## the reaction WH2Cp2(g) + 5 N2H4(g) → W(s) + 10 HCN(g) + 11 H2(g)
CCSD(T) with measured sublimation enthalpies results
enthalpy of reaction at 298 K: 5.73 eV

## the reaction Ru(CH2CHCHCH2)(PhEt)(g) + 4 CH3CH2OH(g) → Ru(s) + 4 CH3CHO(g) + 6 C2H4(g), PhEt: ethylbenzene
CCSD(T) with measured sublimation enthalpies results
enthalpy of reaction at 298 K: 4.11 eV

## reaction Cu(hfac)(cod)(g) + Zn(C2H5)2(g) → Cu(s) + Zn(C2H5)(hfac)(g) + cod(g) + 1/2 C2H4(g) + 1/2 C2H6(g), cod: 1,5-cyclooctadiene, hfac: hexafluoroacetylacetonate
ωB97M(2) with measured sublimation enthalpies results
remark: the same calculation in ωB97M-V missed its lab check
enthalpy of reaction at 298 K: -0.45 eV